Simulation summary

| Formula | Case | Theory | Remark | Result |
|---|---|---|---|---|
| amorphous Si3N4 network | reaction Si-N + HF → Si-F + H-N of one molecule with one Si-N bond, one typical bond, r = 1.74 Å, θ(Si–N–Si) = 93°/145° to it, nearest neighbors of attacked Si: 4 N, of leaving N: 3 Si | r2SCAN+rVV10 | a learned potential made the glass | calculated gap of the cell at Γ (before the molecule comes) 3.53 eV |
| amorphous La2Si2O7 network | reaction Si-O + H2O → Si-OH + H-O of one molecule with one Si-O bond, for one 1.59 Å Si–O bond chosen for a low-energy transition state, attacked Si bonded to 4 O, leaving O bonded to 1 Si and 2 La at 105° and 141° to that bond | PBE0-D3(BJ) on r2SCAN+rVV10 geometries | a learned potential made the glass; the attacked bond doesn't fully break; a higher saddle may lie on the way | calculated gap of the cell at Γ (at the transition state) 6.88 eV |
| SiO2 (amorphous, Si:OH = 6:1, model formula Si36O75H6) | reaction Si-OH + H2 → Si-H + H2O of one molecule with one Si-OH bond, r(Si–O) = 1.62 Å, θ(Si–O–H) = 114°, one bond selected for low E_TS, attacked Si CN = 4 (O), leaving O CN = 1 (H) + 1 (Si) | r2SCAN+rVV10 | the glass is a bond-switching model; the highest of 2 saddles | calculated gap of the cell at Γ (at the transition state) 4.95 eV |
| porous organosilicate glass (SiCOH) with two methyl groups to three Si (modelled as Si27C18O45H54) | reaction Si-O + HF → Si-F + H-O of one molecule with one Si-O bond, at one 1.62 Å bond picked for a low transition state, with the attacked Si bonded to 3 O and 1 C, and the leaving O to 2 Si at an angle of 136° to the bond | PBE0-D3(BJ) on r2SCAN+rVV10 geometries | the glass is a bond-switching model | calculated gap of the cell at Γ (before the molecule comes) 7.70 eV; calculated gap of the cell at Γ (with the molecule beside it, before it reacts) 7.78 eV; calculated gap of the cell at Γ (in the product) 7.51 eV |
| amorphous SiOCN with 11% H (modelled as Si40O40N18C10H14) | reaction Si-C + HF → Si-F + H-C of one molecule with one Si-C bond, at one 1.88 Å bond picked as typical, with the attacked Si bonded to 2 O, 1 N and 1 C, and the leaving C to 2 H and 2 Si at angles of 106°, 106° and 129° to the bond | PBE0-D3(BJ) on r2SCAN+rVV10 geometries | the glass is a bond-switching model | calculated gap of the cell at Γ (before the molecule comes) 6.04 eV; calculated gap of the cell at Γ (with the molecule beside it, before it reacts) 5.96 eV; calculated gap of the cell at Γ (at the transition state) 5.90 eV; calculated gap of the cell at Γ (in the product) 6.05 eV |
| non-crystalline SiBCN with 8 atom % H (represented by Si28B24N54C8H10) | reaction Si-C + HBr → Si-Br + H-C of one molecule with one Si-C bond, at one 1.89 Å bond picked for a low transition state and as typical, with the attacked Si bonded to 2 N and 2 C, and the leaving C to 1 B and 3 Si at angles of 81°, 103° and 115° to the bond | PBE0-D3(BJ) on r2SCAN+rVV10 geometries | the glass is a bond-switching model; this glass's gap and easiest reactions may be those of defects | calculated gap of the cell at Γ (before the molecule comes) 4.30 eV |
| BPSG with an atomic ratio B:P:Si = 3:2:14 (modeled as Si28B6P4O75) | reaction Si-O + HF → Si-F + H-O of one molecule with one Si-O bond, for one 1.63 Å Si–O bond chosen for its low-energy transition state, attacked Si coordinated by 4 O, leaving O by 2 Si, Si–O–Si angle 126° | PBE0-D3(BJ) on r2SCAN+rVV10 geometries | the glass is a bond-switching model | calculated gap of the cell at Γ (before the molecule comes) 7.73 eV; calculated gap of the cell at Γ (with the molecule beside it, before it reacts) 7.81 eV; calculated gap of the cell at Γ (in the product) 7.70 eV |
| phosphosilicate glass (PSG) with P:Si = 1:8 (Si32P4O74 model) | reaction P-O + H2 → P-H + H-O of one molecule with one P-O bond, breaking one 1.58 Å bond picked to give a low-energy product, where the target P has 4 bonds to O and the outgoing O has 1 to P and 1 to Si, meeting at 147° | PBE0-D3(BJ) on r2SCAN+rVV10 geometries | the glass is a bond-switching model | calculated gap of the cell at Γ (before the molecule comes) 7.85 eV; calculated gap of the cell at Γ (with the molecule beside it, before it reacts) 7.89 eV; calculated gap of the cell at Γ (in the product) 7.81 eV |
| amorphous Si2N2O | reaction Si-O + NH3 → Si-NH2 + H-O of one molecule with one Si-O bond, at one 1.61 Å bond picked as typical, with the attacked Si bonded to 3 O and 1 N, and the leaving O to 2 Si at an angle of 122° to the bond | r2SCAN+rVV10 | a learned potential made the glass; the attacked bond doesn't fully break | calculated gap of the cell at Γ (at the transition state) 4.20 eV; calculated gap of the cell at Γ (in the product) 4.20 eV |
| hydrogenated silicon-rich silicon nitride (SRN, a-SiN:H, H atomic fraction 13%) represented by Si52N56H16 | reaction Si-N + NH3 → Si-NH2 + H-N of one molecule with one Si-N bond, at one 1.75 Å bond picked for a low transition state, with the attacked Si bonded to 3 N and 1 Si, and the leaving N to 1 H and 2 Si at angles of 109° and 123° to the bond | PBE0-D3(BJ) on r2SCAN+rVV10 geometries | the glass is a bond-switching model | calculated gap of the cell at Γ (before the molecule comes) 3.99 eV; calculated gap of the cell at Γ (with the molecule beside it, before it reacts) 3.95 eV |
| amorphous SiOₓ with x = 1.5 (modelled as Si44O66) | reaction Si-Si + HF → Si-F + H-Si of one molecule with one Si-Si bond, at one 2.33 Å bond picked for a low transition state, with the attacked Si bonded to 2 O and 2 Si, and the leaving Si to 2 O and 2 Si at angles of 101°, 111° and 122° to the bond | PBE0-D3(BJ) on r2SCAN+rVV10 geometries | the glass is a bond-switching model; the highest of 2 saddles | calculated gap of the cell at Γ (at the transition state) 4.41 eV |
| fluorosilicate glass (SiOF) with 7% F (modelled as Si36F8O68) | reaction Si-F + HCl → Si-Cl + HF of one molecule with one Si-F bond, at one 1.58 Å bond picked for a low product, with the attacked Si bonded to 1 F and 3 O, and the leaving F to 1 Si | PBE0-D3(BJ) on r2SCAN+rVV10 geometries | the glass is a bond-switching model | calculated gap of the cell at Γ (before the molecule comes) 8.45 eV; calculated gap of the cell at Γ (with the molecule beside it, before it reacts) 7.86 eV; calculated gap of the cell at Γ (at the transition state) 8.32 eV; calculated gap of the cell at Γ (in the product) 8.42 eV |